According to rev-vdW-DF2, CHCCC adsorbed on the Ru(10$\bar{1}$5) surface has a net Bader charge on the adsorbate of -1.09 e, a work function change on adsorption (one adsorbate per 1.35 nm²) of -0.09 eV and a highest harmonic wavenumber of the adsorbate of 3016 cm-1.